| Crystal | Symmetry | System | Theory | Result |
|---|---|---|---|---|
| AgC4N3 | Ima2 | Cu substituting for Ag, 1 in 4 | r2SCAN+D3(BJ) | substitution energy -0.58 eV |
| La-Cu-Al-In compound La3Cu4AlIn3 | R3m | - | DFT-PBEsol | E_f -0.31 eV per atom |
| BeSr3N2O | P4/mmm | (110) facet, 13.2 Å thick layer | hybrid DFT (HSE06) | ionisation energy 3.29 eV |
| SnReS4 | Pmma | sheet, 1 layer | r2SCAN+rVV10 | mean nearest-neighbor separation 2.295 Å; thickness d from the bottommost to the topmost atom 9.262 Å; cell parameter a 3.151 Å; unit cell dimension b 9.544 Å |
| Mn-Rh-Ga compound MnRh2Ga | Fm-3m | - | HSEsol | DOS within ~0.4 eV of EF 0.320 states/eV per atom; spin polarization near the Fermi level 21.65 %; highest spin moment of any atom 4.151 μB |
| MoTaSe3Te | Cm | two-dimensional crystal, 2 ML | rVV10 | work function Φ 5.21 eV |
| Hf-Co-Ga compound Hf3Co2Ga4 | P-6 | substitutional Sn on the Ga site (Sn_Ga) (9-fold site), dopant: Sn, 8.33% | DFT (LDA) | DOS within ~0.4 eV of EF 0.490 states/eV per atom |
| Nb2Te3 | P21/m | (010) surface, 5.4 Å film | optPBE-vdW | ionisation energy 4.94 eV |